Within DFT (r2SCAN), AgCr2S4 (C2/m) is found to have a Cr–S nearest-neighbor distance of 2.36 Å and an Ag–S nearest-neighbor distance of 2.59 Å.

Within DFT (r2SCAN), Sr2YReO6 (P21/c) is found to have a Re–O nearest-neighbor distance of 1.94 Å, an Y–O nearest-neighbor distance of 2.20 Å and a Sr–O nearest-neighbor distance of 2.54 Å.

Within r2SCAN+rVV10, Na2BaSnTe4 (I-42m, #121) is found to have a Sn–Te nearest-neighbor distance of 2.77 Å, a Na–Te nearest-neighbor distance of 3.24 Å and a Ba–Te nearest-neighbor distance of 3.55 Å.

Within r2SCAN+rVV10, silicon disulfide (SiS2) (P2_1/c, #14) is found to have a Si–S nearest-neighbor distance of 2.12 Å.

Within DFT (r2SCAN), CaMg8Ga4 (I4/mmm, #139) is found to have a shortest Ga–Ga bond length of 2.84 Å, a Mg–Ga nearest-neighbor distance of 2.85 Å, a shortest Mg–Mg bond length of 2.95 Å and a Ca–Mg nearest-neighbor distance of 3.41 Å.

Within DFT (r2SCAN), ruthenium monoboride (RuB) (Immm, #71) is found to have a shortest B–B bond length of 1.81 Å and a Ru–B nearest-neighbor distance of 2.13 Å.

KTmCl4 (C2/c, #15) was studied in r2SCAN+rVV10, where its Tm–Cl nearest-neighbor distance equals 2.52 Å and its K–Cl nearest-neighbor distance equals 3.12 Å.

Ag4SiP8 (I4_1/a, #88) was studied in DFT (r2SCAN), where its shortest P–P bond length equals 2.18 Å, its Si–P nearest-neighbor distance equals 2.26 Å and its Ag–P nearest-neighbor distance equals 2.49 Å.